Q: What does HSE06 give for PbSn [Pmna, #53]?
A: The calculated band gap is 0.00 eV.

Q: What does optB88-vdW give for Hf$_{2}$ZrIn [P4/mmm, #123]?
A: The density of states within about 0.2 eV of the Fermi level is 0.853 states/eV per atom and the mean Fermi velocity is 3.645 10⁵ m/s.

Q: What does HSE06 give for CuTi2B2 [#65] (remark: without LO-TO splitting)?
A: The top optical phonon is 865 cm⁻¹.

Q: What does DD-RSH-CAM give for cubic tin(IV) oxide [Pa$\bar{3}$, #205] (under uniaxial strain of +1% in the [111] direction, other dimensions fixed)?
A: The calculated smallest direct gap is 3.671 eV.
In experiments on unstrained SnO2 (tetragonal, P42/mnm), the band gap is 3.6 eV.

Q: What does MACE-MPA-0+D3(BJ) (machine-learned potential) give for AgZnHgI5 [P1]?
A: The shear modulus (Hill average) is 5.07 GPa, the Young's modulus (Hill average) is 12.95 GPa, the highest zone-centre vibration of the computed cell is 189.6 cm⁻¹, the energy of mixing from AgHg2I5 and AgZn2I5 in the P1 structure is 3.136 meV/atom, the Poisson's ratio (Hill average) is 0.278 and the longitudinal speed of sound in a polycrystal is 1.729 km/s.

Q: What does r²SCAN give for Ta$_{2}$W$_{3}$IrAl$_{2}$ [P4mm, #99]?
A: The energy of formation is -0.15 eV per atom.

Task: estimate the PBEsol result for HfTi$_{2}$WN$_{4}$ [Pmm2, #25].
Answer: resistivity at 300 K 33.5 μΩ cm

Task: estimate the r²SCAN result for Cs$_{2}$Li$_{3}$At$_{5}$ [C2/m, #12] (ε$_{biax}$ = +2.4% in the (100) plane).
Answer: energy relative to the unstrained cell 2.136 meV/atom and mean in-plane stress, positive in tension 0.329 GPa